Calculations on BiS4Sb3Te2 (No. 8) (uniaxial ε_[010] = +2%, ε_⊥ = 0) with HISS yield a calculated lowest direct band-gap energy E_dir of 1.069 eV.

With GGA-PBEsol, we obtain for ordered MgSe0.5Te0.5 (No. 122) a lowest zone-centre optic mode frequency (negative when imaginary) of 58.58 1/cm, an average κ_L at 300 K of 7.242 W/(m K), a phonon thermal conductivity perpendicular to the c-axis at 300 K of 7.288 W/(m K), a lattice contribution to the c-axis thermal conductivity at 300 K of 7.151 W/(m K) and an average lattice thermal conductivity of the isotopically pure crystal at 300 K of 7.480 W/(m K).

With PET-MAD-S 1.6 (machine-learned potential), we obtain for Cd3Hg3Se2S4 (Cm) a ΔH_f of -0.51 eV per atom.

Calculations on PtCoO2 (R-3m) (+4.5% shear strain between [1-100] and [11-20]) with optB88-vdW yield a mean density of states in a window of roughly ±0.2 eV centred on E_F of 0.222 states/eV per atom, a mean Fermi speed of 5.042 10⁵ m/s, an E_strained − E_unstrained of 6.264 meV per atom and a stress in shear of 4.360 GPa.

With LAK, we obtain for AsGePb3Sb3Sr2 (No. 8) (remark: doubtful: it includes the strain energy of another functional's geometry) a ΔH_f of -0.47 eV per atom.

With rVV10, we obtain for lead mercury zinc sulfide (PbHg2ZnS4) (No. 25) a mean atomic volume of 26.8 A^3/atom.

With BLYP, we obtain for Hf2InS (R3m) a ΔH_f of -0.61 eV per atom.

Calculations on the Pd-Au-Sn compound PdAuSn4 (No. 123) with MACE-MPA-0 (machine-learned potential) yield a mean atomic volume of 25.0 A^3/atom.

Calculations on Li2HgSe (Fm-3m) with vdW-DF yield a B_0 of 46 GPa.

Calculations on the Y-Mn-Pb compound YMnPb (No. 194) with HISS (remark: without LO-TO splitting) yield a top zone-centre optical mode of 185 1/cm.

Calculations on Ga2Al2N3As (Cmm2) with HISS yield a calculated band gap E_g of 0.67 eV.

Calculations on HgMg5Se4Te2 (No. 156) with r²SCAN yield a m_h* (harmonic average over directions) of 0.451 m₀.